Calculated properties

* hexagonal Li3P [P63/mmc, No. 194]: TASK computed smallest direct gap 3.200 eV
* zinc blende BeTe, +1% uniaxial strain parallel to [111]: TASK m_e* 0.35 m_e